compound & space group & method & remark & heat of formation [eV/atom] \\
\hline
HfS2 & Pbcn & WC & doubtful: it includes the strain energy of another functional's geometry & -1.50 \\